At the rev-vdW-DF2 level, the Al(C2H5)2 + CoCl2 → Al(C2H5)2Cl + CoCl reaction with all species adsorbed on Al/Co-terminated CoAl(110) (remark: the saddle has no imaginary mode on a rigid slab; close to its periodic image, so may depend on the cell's size; the saddle is only one stage's, and another may be higher; the barrier may be too low, as DFT didn't follow the whole path; DFT didn't follow the whole path) shows a Co-Cl distance in the transition state (breaking bond) of 2.97 Å, a Al-Cl distance in the transition state (forming bond) of 2.42 Å, a net Bader charge on the adsorbate in the transition state of -0.84 e and a zero-point correction to the forward barrier of -0.02 eV.